Calculated properties

Within r²SCAN+rVV10, (Nb, N) co-substituted perovskite BaZrO₃ (1 Nb on Zr sites and 1 N on O sites per 8 formula units) (energetically preferred among sampled configurations, mechanically free, P4 structure) (remark: not checked against measurements) is found to have a largest oxygen shift from the ideal position of 0.07 Å and a largest nitrogen shift from the ideal position of 0.09 Å.